HSE06+SOC run on K3 O3 S1 V1 (P2₁/m), hole carriers (remark: The holes are so heavy that they may hop rather than move in bands, which the calculation assumes) finished: thermopower S with 1e+18 carriers/cm³ at 300 K = 754 μV/K, thermopower S with 1e+19 carriers/cm³ at 300 K = 556 μV/K, thermopower S with 1e+20 carriers/cm³ at 300 K = 357 μV/K, thermopower S with 1e+21 carriers/cm³ at 300 K = 157 μV/K
HSE06+SOC run on Ba1 Mo2 O8 Rb2 (R3̄m), hole carriers (remark: The holes are so heavy that they may hop rather than move in bands, which the calculation assumes) finished: thermopower S with 1e+18 carriers/cm³ at 300 K = 731 μV/K, thermopower S with 1e+19 carriers/cm³ at 300 K = 533 μV/K, thermopower S with 1e+20 carriers/cm³ at 300 K = 337 μV/K, thermopower S with 1e+21 carriers/cm³ at 300 K = 165 μV/K
HSE06+SOC run on rock-salt ZnO (Fm-3m), holes finished: thermopower S with 1e+18 carriers/cm³ at 300 K = 795 μV/K, thermopower S with 1e+19 carriers/cm³ at 300 K = 597 μV/K, thermopower S with 1e+20 carriers/cm³ at 300 K = 400 μV/K, thermopower S with 1e+21 carriers/cm³ at 300 K = 208 μV/K
r²SCAN+SOC run on Ag1 Ba1 S1 Sc1 Se2 (Cmcm), CB electrons finished: thermopower S with 1e+18 carriers/cm³ at 300 K = -487 μV/K, thermopower S with 1e+19 carriers/cm³ at 300 K = -292 μV/K, thermopower S with 1e+20 carriers/cm³ at 300 K = -126 μV/K, thermopower S with 1e+21 carriers/cm³ at 300 K = -45 μV/K
HSE06+SOC run on Al2 Mg2 S5 (P3̄m1), CB electrons finished: thermopower S with 1e+18 carriers/cm³ at 300 K = -534 μV/K, thermopower S with 1e+19 carriers/cm³ at 300 K = -338 μV/K, thermopower S with 1e+20 carriers/cm³ at 300 K = -161 μV/K, thermopower S with 1e+21 carriers/cm³ at 300 K = -49 μV/K
r²SCAN+SOC run on Ag5AuF6 (C2/m), electrons (remark: The undoped crystal's own electrons and holes change the coefficient by 10 μV/K or more up to 10¹⁸ per cm³ at 600 K and up to 10¹⁹ at 900 K, and the second set's often at heavier doping and lower temperature too. Those values hang on the gap, and on giving electrons and holes the same relaxation time. r2SCAN usually makes a gap too narrow. HSE06 gives these bands a gap of 1.76 eV) finished: thermopower S with 1e+18 carriers/cm³ at 300 K = -541 μV/K, thermopower S with 1e+19 carriers/cm³ at 300 K = -344 μV/K, thermopower S with 1e+20 carriers/cm³ at 300 K = -157 μV/K, thermopower S with 1e+21 carriers/cm³ at 300 K = -35 μV/K
r²SCAN+SOC run on layered LiRhO2 (R-3m), electrons finished: thermopower S with 1e+18 carriers/cm³ at 300 K = -674 μV/K, thermopower S with 1e+19 carriers/cm³ at 300 K = -476 μV/K, thermopower S with 1e+20 carriers/cm³ at 300 K = -281 μV/K, thermopower S with 1e+21 carriers/cm³ at 300 K = -113 μV/K
HSE06+SOC run on zabuyelite (Li2CO3) (C2/c), holes (remark: The holes are so heavy that they may hop rather than move in bands, which the calculation assumes) finished: thermopower S with 1e+18 carriers/cm³ at 300 K = 821 μV/K, thermopower S with 1e+19 carriers/cm³ at 300 K = 623 μV/K, thermopower S with 1e+20 carriers/cm³ at 300 K = 424 μV/K, thermopower S with 1e+21 carriers/cm³ at 300 K = 226 μV/K
r²SCAN+SOC run on O5 Y2 Zr1 (Pnma), hole carriers finished: thermopower S with 1e+18 carriers/cm³ at 300 K = 545 μV/K, thermopower S with 1e+19 carriers/cm³ at 300 K = 350 μV/K, thermopower S with 1e+20 carriers/cm³ at 300 K = 182 μV/K, thermopower S with 1e+21 carriers/cm³ at 300 K = 87 μV/K
r²SCAN+SOC run on Bi2Se2S (R3m), electrons (remark: The undoped crystal's own electrons and holes change the coefficient by 10 μV/K or more up to 10¹⁹ per cm³ at 600 K and up to 10¹⁹ at 900 K, and the second set's often at heavier doping and lower temperature too. Those values hang on the gap, and on giving electrons and holes the same relaxation time. r2SCAN usually makes a gap too narrow. HSE06 gives these bands a gap of 0.38 eV) finished: thermopower S with 1e+18 carriers/cm³ at 300 K = -294 μV/K, thermopower S with 1e+19 carriers/cm³ at 300 K = -126 μV/K, thermopower S with 1e+20 carriers/cm³ at 300 K = -48 μV/K
HSE06+SOC run on ZrC₅H₅Br₃ (P1̄), hole carriers finished: thermopower S with 1e+18 carriers/cm³ at 300 K = 596 μV/K, thermopower S with 1e+19 carriers/cm³ at 300 K = 398 μV/K, thermopower S with 1e+20 carriers/cm³ at 300 K = 209 μV/K, thermopower S with 1e+21 carriers/cm³ at 300 K = 66 μV/K
r²SCAN+SOC run on Rh1 S1 Sb1 (P2₁3), hole carriers (remark: The undoped crystal's own electrons and holes change the coefficient by 10 μV/K or more up to 10¹⁸ per cm³ at 900 K, and the second set's often at heavier doping and lower temperature too. Those values hang on the gap, and on giving electrons and holes the same relaxation time. r2SCAN usually makes a gap too narrow. HSE06 gives these bands a gap of 1.43 eV) finished: thermopower S with 1e+18 carriers/cm³ at 300 K = 549 μV/K, thermopower S with 1e+19 carriers/cm³ at 300 K = 353 μV/K, thermopower S with 1e+20 carriers/cm³ at 300 K = 173 μV/K, thermopower S with 1e+21 carriers/cm³ at 300 K = 60 μV/K
HSE06+SOC run on half-Heusler ScNiBi, CB electrons finished: thermopower S with 1e+18 carriers/cm³ at 300 K = -156 μV/K, thermopower S with 1e+19 carriers/cm³ at 300 K = -373 μV/K, thermopower S with 1e+20 carriers/cm³ at 300 K = -196 μV/K, thermopower S with 1e+21 carriers/cm³ at 300 K = -52 μV/K
r²SCAN+SOC run on Cd3ZnO4 (P-43m), electrons (remark: The undoped crystal's own electrons and holes change the coefficient by 10 μV/K or more up to 10¹⁸ per cm³ at 600 K and up to 10¹⁹ at 900 K, and the second set's often at heavier doping and lower temperature too. Those values hang on the gap, and on giving electrons and holes the same relaxation time. r2SCAN usually makes a gap too narrow. HSE06 gives these bands a gap of 1.21 eV) finished: thermopower S with 1e+18 carriers/cm³ at 300 K = -156 μV/K, thermopower S with 1e+19 carriers/cm³ at 300 K = -60 μV/K
r²SCAN+SOC run on MgPtO3 (R3c), holes (remark: The undoped crystal's own electrons and holes change the coefficient by 10 μV/K or more up to 10¹⁸ per cm³ at 900 K, and the second set's often at heavier doping and lower temperature too. Those values hang on the gap, and on giving electrons and holes the same relaxation time. r2SCAN usually makes a gap too narrow. HSE06 gives these bands a gap of 2.71 eV) finished: thermopower S with 1e+18 carriers/cm³ at 300 K = 692 μV/K, thermopower S with 1e+19 carriers/cm³ at 300 K = 494 μV/K, thermopower S with 1e+20 carriers/cm³ at 300 K = 299 μV/K, thermopower S with 1e+21 carriers/cm³ at 300 K = 124 μV/K
HSE06+SOC run on Al10 O16 Zn1 (R3m), hole carriers (remark: The holes are so heavy that they may hop rather than move in bands, which the calculation assumes) finished: thermopower S with 1e+18 carriers/cm³ at 300 K = 757 μV/K, thermopower S with 1e+19 carriers/cm³ at 300 K = 559 μV/K, thermopower S with 1e+20 carriers/cm³ at 300 K = 360 μV/K, thermopower S with 1e+21 carriers/cm³ at 300 K = 161 μV/K
HSE06+SOC run on In2SeS2 (I41md), electrons finished: thermopower S with 1e+18 carriers/cm³ at 300 K = -330 μV/K, thermopower S with 1e+19 carriers/cm³ at 300 K = -149 μV/K, thermopower S with 1e+20 carriers/cm³ at 300 K = -41 μV/K
HSE06+SOC run on B1 S3 Sn1 (P2₁/c), CB electrons finished: thermopower S with 1e+18 carriers/cm³ at 300 K = -491 μV/K, thermopower S with 1e+19 carriers/cm³ at 300 K = -296 μV/K, thermopower S with 1e+20 carriers/cm³ at 300 K = -123 μV/K, thermopower S with 1e+21 carriers/cm³ at 300 K = -40 μV/K
r²SCAN+SOC run on hexagonal Dy(OH)₃, CB electrons finished: thermopower S with 1e+18 carriers/cm³ at 300 K = -422 μV/K, thermopower S with 1e+19 carriers/cm³ at 300 K = -230 μV/K, thermopower S with 1e+20 carriers/cm³ at 300 K = -78 μV/K
r²SCAN+SOC run on NaCl-type CdSe, CB electrons (remark: The undoped crystal's own electrons and holes change the coefficient by 10 μV/K or more up to 10¹⁹ per cm³ at 300 K, up to 10²⁰ at 600 K and up to 10²⁰ at 900 K, and the second set's often at heavier doping and lower temperature too. Those values, of which some even have their sign reversed, hang on the overlap, and on giving electrons and holes the same relaxation time. r2SCAN can close a real gap. HSE06 gives these bands a gap of 0.27 eV) finished: thermopower S with 1e+18 carriers/cm³ at 300 K = 22 μV/K, thermopower S with 1e+19 carriers/cm³ at 300 K = -2 μV/K, thermopower S with 1e+20 carriers/cm³ at 300 K = -56 μV/K
r²SCAN+SOC run on As3 Cd2 Sb1 Sn2 (C2), CB electrons (remark: The undoped crystal's own electrons and holes change the coefficient by 10 μV/K or more up to 10¹⁸ per cm³ at 300 K, up to 10¹⁸ at 600 K and up to 10¹⁹ at 900 K, and the second set's often at heavier doping and lower temperature too. Those values hang on the gap, and on giving electrons and holes the same relaxation time. r2SCAN usually makes a gap too narrow. HSE06 gives these bands a gap of 0.11 eV) finished: thermopower S with 1e+18 carriers/cm³ at 300 K = -88 μV/K, thermopower S with 1e+19 carriers/cm³ at 300 K = -38 μV/K
r²SCAN+SOC run on Be1 K1 O4 P1 (Pna2₁), hole carriers finished: thermopower S with 1e+18 carriers/cm³ at 300 K = 671 μV/K, thermopower S with 1e+19 carriers/cm³ at 300 K = 473 μV/K, thermopower S with 1e+20 carriers/cm³ at 300 K = 278 μV/K, thermopower S with 1e+21 carriers/cm³ at 300 K = 108 μV/K
HSE06+SOC run on TiSnF6 (C2/c), electrons (remark: The electrons are so heavy that they may hop rather than move in bands, which the calculation assumes) finished: thermopower S with 1e+18 carriers/cm³ at 300 K = -769 μV/K, thermopower S with 1e+19 carriers/cm³ at 300 K = -571 μV/K, thermopower S with 1e+20 carriers/cm³ at 300 K = -374 μV/K, thermopower S with 1e+21 carriers/cm³ at 300 K = -186 μV/K
r²SCAN+SOC run on ordered InSe₀.₂₅S₀.₇₅ (Pmn2₁), CB electrons (remark: The undoped crystal's own electrons and holes change the coefficient by 10 μV/K or more up to 10¹⁸ per cm³ at 900 K, and the second set's often at heavier doping and lower temperature too. Those values hang on the gap, and on giving electrons and holes the same relaxation time. r2SCAN usually makes a gap too narrow. HSE06 gives these bands a gap of 1.48 eV) finished: thermopower S with 1e+18 carriers/cm³ at 300 K = -407 μV/K, thermopower S with 1e+19 carriers/cm³ at 300 K = -217 μV/K, thermopower S with 1e+20 carriers/cm³ at 300 K = -72 μV/K
HSE06 run on SmOF (R-3m), electrons finished: thermopower S with 1e+18 carriers/cm³ at 300 K = -650 μV/K, thermopower S with 1e+19 carriers/cm³ at 300 K = -452 μV/K, thermopower S with 1e+20 carriers/cm³ at 300 K = -254 μV/K, thermopower S with 1e+21 carriers/cm³ at 300 K = -70 μV/K
HSE06+SOC run on Al1 Cl1 H4 Na2 O4 (P4/nmm), CB electrons finished: thermopower S with 1e+18 carriers/cm³ at 300 K = -394 μV/K, thermopower S with 1e+19 carriers/cm³ at 300 K = -204 μV/K, thermopower S with 1e+20 carriers/cm³ at 300 K = -64 μV/K
r²SCAN+SOC run on CuPt-ordered In₀.₅Ga₀.₅As (R3m), CB electrons (remark: The undoped crystal's own electrons and holes change the coefficient by 10 μV/K or more up to 10¹⁸ per cm³ at 600 K and up to 10¹⁹ at 900 K, and the second set's often at heavier doping and lower temperature too. Those values hang on the gap, and on giving electrons and holes the same relaxation time. r2SCAN usually makes a gap too narrow. HSE06 gives these bands a gap of 0.38 eV) finished: thermopower S with 1e+18 carriers/cm³ at 300 K = -96 μV/K, thermopower S with 1e+19 carriers/cm³ at 300 K = -41 μV/K
HSE06+SOC run on SnSO4 (Pnma), holes finished: thermopower S with 1e+18 carriers/cm³ at 300 K = 635 μV/K, thermopower S with 1e+19 carriers/cm³ at 300 K = 437 μV/K, thermopower S with 1e+20 carriers/cm³ at 300 K = 244 μV/K, thermopower S with 1e+21 carriers/cm³ at 300 K = 84 μV/K
HSE06+SOC run on Cr2 K2 O8 Pb1 (R3̄m), CB electrons finished: thermopower S with 1e+18 carriers/cm³ at 300 K = -608 μV/K, thermopower S with 1e+19 carriers/cm³ at 300 K = -410 μV/K, thermopower S with 1e+20 carriers/cm³ at 300 K = -212 μV/K, thermopower S with 1e+21 carriers/cm³ at 300 K = -44 μV/K
r²SCAN+SOC run on ordered In₁.₅Al₀.₅O₃ (R3̄), hole carriers finished: thermopower S with 1e+18 carriers/cm³ at 300 K = 764 μV/K, thermopower S with 1e+19 carriers/cm³ at 300 K = 566 μV/K, thermopower S with 1e+20 carriers/cm³ at 300 K = 367 μV/K, thermopower S with 1e+21 carriers/cm³ at 300 K = 168 μV/K
r²SCAN+SOC run on Ag2CdGeO4 (I-4), electrons (remark: The undoped crystal's own electrons and holes change the coefficient by 10 μV/K or more up to 10¹⁹ per cm³ at 300 K, up to 10²⁰ at 600 K and up to 10²⁰ at 900 K, and the second set's often at heavier doping and lower temperature too. Those values hang on the overlap, and on giving electrons and holes the same relaxation time. r2SCAN can close a real gap. HSE06 gives these bands a gap of 0.83 eV) finished: thermopower S with 1e+18 carriers/cm³ at 300 K = -20 μV/K, thermopower S with 1e+19 carriers/cm³ at 300 K = -28 μV/K, thermopower S with 1e+20 carriers/cm³ at 300 K = -40 μV/K
r²SCAN+SOC run on O3 Sr1 Te1 (P2₁/c), CB electrons finished: thermopower S with 1e+18 carriers/cm³ at 300 K = -570 μV/K, thermopower S with 1e+19 carriers/cm³ at 300 K = -372 μV/K, thermopower S with 1e+20 carriers/cm³ at 300 K = -180 μV/K, thermopower S with 1e+21 carriers/cm³ at 300 K = -42 μV/K